{"compound": "Rb2AgFeCl6", "space_group": "P-3m1", "method": "r²SCAN+U+rVV10", "maximum on-site magnetic moment [Bohr magnetons]": 4.06, "Js [T]": 0.00, "energy change from FM to the most stable non-FM ordering [meV per magnetic atom]": -7}
{"compound": "TcCl2F2", "space_group": "I-42m", "method": "r²SCAN", "energy change from FM to the most stable non-FM ordering [meV per magnetic atom]": -63}
{"compound": "MgCo2Cl6", "space_group": "Pnnm", "method": "r²SCAN+U+rVV10", "magnetic moment per atom [μ_B/atom]": 0.00}
{"compound": "MgIn2S4", "space_group": "Fd-3m", "method": "r²SCAN+rVV10", "density ρ [g/cm³]": 4.07, "signed distance to the hull of all other phases (positive above) [meV/atom]": -18, "cohesive energy (E_coh) [eV per atom]": 3.83, "expt.": "density = 4.132 g/cm³ (spinel, X-ray density)"}
{"compound": "NaCuFe₂S₄", "space_group": "#1", "method": "r²SCAN", "E_form [eV per atom]": -0.69}
{"compound": "K₂SrIn₇", "space_group": "#63", "method": "r²SCAN", "magnetic moment per atom [μ_B/atom]": 0.00}
{"compound": "Y₄Ir₂CuBr₂", "space_group": "#139", "method": "PBE", "E_form [eV per atom]": -0.91}
{"compound": "Ba₄Cu₂S₃", "space_group": "#164", "method": "r²SCAN", "atomic volume [Å3/atom]": 30.4}
{"compound": "KThBe₂As₃", "space_group": "#107", "method": "PBE", "atomic volume [Å3/atom]": 21.6}
{"compound": "K2ZrSiO5", "space_group": "Pnma", "method": "r²SCAN", "E_form [eV per atom]": -3.00}
{"compound": "La₂Hf₄O₁₁", "space_group": "#8", "system": "gap: HSE06, wavelength: 589, thickness: 500", "method": "r²SCAN", "computed Kane energy at the minimum direct band gap [eV]": 0.00}
{"compound": "C14 YRu₂", "method": "r²SCAN", "atomic volume [Å3/atom]": 17.6}